Calculated properties

*MoO$_2$Cl$_2$ → *MoO$_2$Cl + *Cl on Mo(321) predosed with hydrogen to 10.8 atoms nm⁻², surface cell area 1.11 nm²
functional: rev-vdW-DF2
remark: the layer rearranges into a higher form than its reference, and a lower one may exist
Mo-Cl distance in the transition state (breaking bond): 3.14 Å
magnitude of the transition state's imaginary frequency (rigid slab): 38 cm-1
net Bader charge on the adsorbate in the transition state: -2.42 e
zero-point correction to the forward barrier: -0.02 eV